Simulation summary

compound & system & theory & remark & result \\
\hline
bare Ru(0001) & bis(ethylcyclopentadienyl)ruthenium adsorbed on a full inhibitor layer of trimethylamine (bound by NMe3 → C3H8N* + ½ H2; 3.2 per nm²), 1.57 nm² cell, gas at 10 Pa & transition-state theory on r²SCAN+rVV10 & not checked against measurements; with estimated vibrations & log10 of the equilibrium fractional coverage of the molecular (non-dissociated) precursor state at 250 °C, ignoring its reactions -7.2 \\
low-density a-InGaZnO4 (ρ = 5.24 g/cm³) & O vacancy (charge +1; the missing O was bonded to 2 In and 1 Ga; nearest metals Ga at 1.8 Å, In at 2.3 Å, In at 2.4 Å, Ga at 3.2 Å and In at 3.4 Å) & DFT-HSE06 & not checked against measurements; a learned potential made the glass & energy of charge state q minus the mean energy of states q−1 and q+1 (q is never stable when positive) 0.11 eV \\
OH-terminated α-cristobalite SiO2(101) bearing 4.9 single Si–OH groups per square nanometer & O atom (in C7H5O2Ru; bonded to C; one of 2 alike) of the adsorbed product of the step O-H* + RuCpEt(CO)2 → O-Ru(C5H5)(CO)2* + C2H6, surface coverage 0.61 nm⁻² & PBEsol ΔSCF on r²SCAN+rVV10 geometries & not checked against measurements; the product may have lower forms & core-level O 1s binding-energy shift (relative to O bonded to C in gaseous RuCpEt(CO)2) 0.68 eV \\